Simulation summary

With rev-vdW-DF2, we obtain for Co2OSeI2 (space group Pmm2) an average DOS within approximately ±0.2 eV of the Fermi level of 1.019 states/eV per atom, a spin polarisation of the electronic states near the Fermi level of -55.49 % and a maximum local spin moment of 0.854 μB.
Calculations on Al2 Ga1 In1 O6 (space group R3, #146) with PBE yield a frequency of the lowest Γ-point optical mode (negative values denote imaginary frequencies) of 149.1 cm-1.
Calculations on Sc2Ge2Te5 (space group P-3m1) (+2.4% uniaxial strain along [11-20]) with HSEsol yield a calculated E$_{g}$^dir of 0.997 eV.
Calculations on BiSbS$_{2}$ (space group P3m1, no. 156) with PET-OMat-S+D3(BJ) (machine-learned potential) yield a K$_{0}$ of 39 GPa.